Simulation summary

| formula | symmetry | system | functional | result |
|---|---|---|---|---|
| YNiGe2 | No. 63 | (001) surface plane, 6.2 Å thick film | r²SCAN | average nearest-neighbor distance 2.523 Å; slab thickness between the outermost nuclei 4.419 Å; minimum atomic pair distance r_min 2.312 Å |
| Mn3WO6 | No. 146 | Ag_Mn center (site 2 of 3), 1 in every 12 substituted | r²SCAN | lattice parameter a 5.283 Å; unit-cell edge length c 14.24 Å; ⟨d⟩ from the doped site to its 6 NNs 2.402 Å; ΔV/V (per-atom volumes) 1.480 % |